Computed values

| Compound | System | Theory | Remark | Segregation energy from the film's middle (negative if favorable) [eV per Sc] |
|---|---|---|---|---|
| vacuum-separated HfO$_2$ (001) slab containing 6 cation layers and constructed from the monoclinic structure (space group P21/c) | 2×1 cell with bare faces: 2 Sc substituted for Hf, 1 V_O, 53 Å² cell, dopant layer = 2nd cation layer from the surface | r2SCAN+rVV10 | this method missed its lab check | -0.125 |
| freestanding Hf$_{0.5}$Zr$_{0.5}$O$_2$ membrane with (001) faces and 6 cation layers, derived from the polar oIII polymorph (Pca2_1) | P ∥ c, Hf/Zr layer-ordered, 1×2 supercell, passivated by 2 OH⁻ on the +P face and 2 H⁺ on the −P face, 2 Sc_Hf + 1 V_O per 53 Å², dopants in the top cation layer of the −P face | r2SCAN on r2SCAN+rVV10 geometries | the same calculation in r2SCAN+rVV10 missed its lab check; includes a rearrangement of a face with the dopants in the middle | -0.377 |